Simulation summary

r2SCAN run on Ba₂LaAgHf₄O₁₂ (Pm) finished: shear modulus = 85 GPa, Young's modulus = 218 GPa
r2SCAN+U run on W₂O₃(PO₄)₂ (R-3m) finished: shear modulus = 68 GPa, Young's modulus = 163 GPa
r2SCAN+rVV10 run on InSbS (Pnma) finished: shear modulus = 13 GPa, Young's modulus = 31 GPa
PBEsol run on ScNbTe₃ (R3m) finished: shear modulus = 16 GPa, Young's modulus = 40 GPa
r2SCAN run on ScHfOsIr (F-43m) finished: shear modulus = 109 GPa, Young's modulus = 278 GPa
r2SCAN run on Ga₂AlO₄ (R3m) finished: shear modulus = 57 GPa, Young's modulus = 151 GPa
r2SCAN+rVV10 run on Cs5SnAs3 (Pnma) finished: shear modulus = 7.2 GPa, Young's modulus = 18.9 GPa
r2SCAN+rVV10 run on Au₂Bi₃ (P6₃/mmc) finished: shear modulus = 9 GPa, Young's modulus = 26 GPa
r2SCAN+rVV10 run on AlNOF4 (Pc) finished: shear modulus = 30 GPa, Young's modulus = 75 GPa
r2SCAN run on Ti₄Be₅Si₃ (Pmn2₁) finished: shear modulus = 113 GPa, Young's modulus = 270 GPa
r2SCAN run on AcMgCdAl₂ (I-4m2) finished: shear modulus = 43 GPa, Young's modulus = 104 GPa
r2SCAN+rVV10 run on magnesium selenide (P6₃/mmc) finished: shear modulus = 44 GPa, Young's modulus = 108 GPa
r2SCAN run on Cd₂InSn (P4/mmm) finished: shear modulus = 7 GPa, Young's modulus = 19 GPa
PBEsol run on Nb₆N₇ (R-3) finished: shear modulus = 163 GPa, Young's modulus = 412 GPa
r2SCAN run on HfFe₄P₁₂ (Im-3) finished: shear modulus = 134 GPa, Young's modulus = 319 GPa
r2SCAN run on pyrochlore yttrium hafnate finished: shear modulus = 103 GPa, Young's modulus = 260 GPa
r2SCAN run on Co3Mn10N13 (C2/m) finished: shear modulus = 132 GPa, Young's modulus = 334 GPa
PBEsol run on Li₂Cu₅S₅ (C2) finished: shear modulus = 35 GPa, Young's modulus = 93 GPa
r2SCAN run on CaPt₂AuB (P4/nmm) finished: shear modulus = 53 GPa, Young's modulus = 143 GPa
r2SCAN+rVV10 run on Se₅S (C2) finished: shear modulus = 11 GPa, Young's modulus = 27 GPa
r2SCAN run on ScPdZn (Cmcm) finished: shear modulus = 46 GPa, Young's modulus = 122 GPa
r2SCAN run on Pr₂Ni₂O₇ (Fd-3m) finished: shear modulus = 90 GPa, Young's modulus = 233 GPa
r2SCAN+U run on FeAlF6 (R-3) finished: shear modulus = 50 GPa, Young's modulus = 102 GPa
r2SCAN run on Ti3W2ReSi12 (P6422) finished: shear modulus = 156 GPa, Young's modulus = 369 GPa